{"formula": "BaTi(PO4)2", "sg": "C2/m", "xc": "DFT-r2SCAN", "mean atomic volume [Å³/atom]": 13.9}
{"formula": "YNi5Zn7", "sg": "Imm2", "xc": "DFT-r2SCAN", "E_f [eV per atom]": -0.30}
{"formula": "V2GaC", "sg": "P63/mmc", "experiment": "density 6.39 g/cm³ (theoretical density from lattice parameters)", "xc": "DFT-r2SCAN", "density [g/cm^3]": 6.48, "ΔE vs. competing phases [meV per atom]": -59, "cohesion energy [eV per atom]": 5.54, "density of states at the Fermi energy [per eV per atom]": 0.58}
{"formula": "LiAg5Au4", "sg": "#2", "xc": "DFT-r2SCAN", "G-modulus [GPa]": 28, "Young's modulus [GPa]": 77}
{"formula": "Li4Fe3AlO8", "sg": "R-3m", "xc": "r²SCAN+U", "K0 [GPa]": 137}
{"formula": "Y2MnFeO6", "sg": "#14", "case": "transition: Curie", "xc": "HSE06 fit to orders, Monte Carlo", "Curie temperature from HSE06 energy mapping [K]": 168}
{"formula": "Hf6TcFe5", "sg": "#71", "xc": "PBEsol+DMFT at 600 K with a fixed double counting", "magnetic-ion character at the poorer band edge in DMFT, set to 0 if gapless or if a wide band determines the gap [%]": 0.00}
{"formula": "CuFeO3", "sg": "#148", "xc": "r²SCAN+U", "G-modulus [GPa]": 91, "Young's modulus [GPa]": 239}
{"formula": "Y2Ir2Si (110) surface", "sg": "#15", "xc": "DFT-r2SCAN", "E_surf [J/m2]": 1.51}
{"formula": "quadruple perovskite NaCu3Ru4O12", "xc": "DFT-r2SCAN", "density [g/cm^3]": 6.69, "ΔE vs. competing phases [meV per atom]": -6, "cohesion energy [eV per atom]": 4.73, "density of states at the Fermi energy [per eV per atom]": 0.25}
{"formula": "YAlTeO6", "sg": "#163", "xc": "diffusion Monte Carlo on cohesion (with LDA's fixed nodes)", "cohesive energy E_coh from diffusion quantum Monte Carlo [eV per atom]": 5.48}
{"formula": "Co3Al2B2", "sg": "#65", "xc": "the RPA on the volume (on r²SCAN's orbitals)", "RPA atomic volume [Å³/atom]": 9.92}
{"formula": "Ti3WMo2B4", "sg": "#38", "xc": "DFT-r2SCAN", "mean atomic volume [Å³/atom]": 11.3}
{"formula": "InAlO3", "sg": "P63/mmc", "xc": "derived from VASP (r²SCAN) and from the RPA on formation and cohesion (on r²SCAN's orbitals)", "random-phase approximation energy of formation relative to the DFT value [eV per atom]": -0.053}
{"formula": "La3Ni2Ge2", "sg": "#57", "xc": "DFT-PBEsol", "K0 [GPa]": 82}
{"formula": "Ca3PCl3 perovskite (210) surface", "xc": "r²SCAN+rVV10", "E_surf [J/m2]": 0.70}